Computed values

formula & space group & case & functional & remark & result \\
\hline
monoclinic CaV$_4$O$_{10}$ & Pm, monoclinic & $\mathrm{Hf_{V}}$ center (site 2 of 4), 1/8 substitution & PBEsol+DMFT & doubtful: differences from other cells or methods may come from unequal k-meshes, smearings or other settings & maximum dynamically screened moment of a d shell in the paramagnetic state 0.913 μB; largest instantaneous d-shell magnetic moment 1.598 μB \\
hexagonal CeSeH & P6$_3$/mmc, hexagonal & $\mathrm{I_{Se}}$ center, 1/8 substitution & DFT (PBEsol) & - & unit-cell edge length a 3.976 Å; c-axis lattice parameter 7.899 Å; average bond length at the dopant site (12 nearest neighbors) 3.068 Å; relative change in volume per atom 2.967 % \\
orthorhombic ScAlGe & Cmcm, orthorhombic & (010) slab, t$_{film}$ = 4.9 Å & MVS & - & calculated energy band gap 0.00 eV \\
rhombohedral Al$_2$S$_3$ & R$\bar{3}$c, rhombohedral & - & r2SCAN meta-GGA & - & mean atomic volume 17.2 Å^3/atom \\
MgLa2 & P4/mmm & (110) surface, 7.9 Å film & HSE06 hybrid DFT & - & calculated energy band gap 0.00 eV \\
γ-Nb$_5$Si$_3$ & - & - & DFT (PBEsol) & - & near-Fermi-level density of states (DOS, window half-width ≈ 0.4 eV) 0.706 states/eV per atom \\
monoclinic Ca$_2$O$_2$Cl$_3$ & C2/m, monoclinic & (010) slab, t$_{film}$ = 8.0 Å & HSE06 hybrid DFT & doubtful: it includes the strain energy of another functional's geometry & surface energy σ 0.34 J/m² \\
trigonal BiSeBr & P3m1, trigonal & atomically thin sheet, number of layers: 2 & sX-LDA & doubtful & electron affinity 4.82 eV \\
tetragonal Nb$_2$Si & I4/mcm, tetragonal & - & MVS & - & near-Fermi-level density of states (DOS, window half-width ≈ 0.2 eV) 0.628 states/eV per atom \\
orthorhombic FrNa$_2$P & Pmmn, orthorhombic & (100) slab, t$_{film}$ = 9.9 Å & r2SCAN+D4 & - & surface energy σ 0.42 J/m² \\
Zr6Ru2PtSi6 & Immm & - & PET-OMAD-S (machine-learned potential) & - & polycrystalline transverse sound velocity 3.456 km/s; θ$_D$^el 449.3 K \\
orthorhombic NiCu & Pnma, orthorhombic & (100) slab, t$_{film}$ = 10.5 Å & DFT (PBEsol) & - & mean distance to the closest neighbouring atom 2.429 Å; separation of the film's two opposite outermost atomic planes 8.819 Å; shortest interatomic distance 2.378 Å \\